AlZr₂Au₃ in P4/mmm, No. 123 / GGA-PBEsol / free-carrier plasma energy averaged over all directions: 6.235 eV / intraband plasma energy for polarisation parallel to the basal plane: 6.830 eV / orientation-averaged ρλ product: 8.453 10⁻¹⁶ Ω m² / ρ0λ within the basal plane: 6.920 10⁻¹⁶ Ω m²
HfAg in Pmma, No. 51 / r²SCAN (remark: doubtful) / free-carrier plasma energy averaged over all directions: 4.830 eV / orientation-averaged ρλ product: 10.24 10⁻¹⁶ Ω m²
In₃Ga in Pm-3m, No. 221 / r²SCAN / free-carrier plasma energy averaged over all directions: 10.28 eV / orientation-averaged ρλ product: 7.423 10⁻¹⁶ Ω m²
Sr₄As in Pm-3m, No. 221, on the lattice of Ba4As / GGA-PBEsol / free-carrier plasma energy averaged over all directions: 1.811 eV / orientation-averaged ρλ product: 27.82 10⁻¹⁶ Ω m²
Ru₅Ir in P-62m, No. 189 / BEEF-vdW / free-carrier plasma energy averaged over all directions: 7.443 eV / intraband plasma energy for polarisation parallel to the basal plane: 7.152 eV / ωp ∥ c: 7.991 eV / orientation-averaged ρλ product: 5.258 10⁻¹⁶ Ω m² / ρ0λ within the basal plane: 5.676 10⁻¹⁶ Ω m² / ρ × λ parallel to the c axis: 4.585 10⁻¹⁶ Ω m²
TiWB in Cmcm / GGA-PBEsol (remark: doubtful) / free-carrier plasma energy averaged over all directions: 4.826 eV
HfZnCuAl in F-43m, No. 216 / r²SCAN / free-carrier plasma energy averaged over all directions: 4.583 eV / orientation-averaged ρλ product: 17.19 10⁻¹⁶ Ω m²
AgAl₅ in C2/m, No. 12, on the lattice of NiAl5 / r²SCAN (remark: doubtful) / free-carrier plasma energy averaged over all directions: 9.114 eV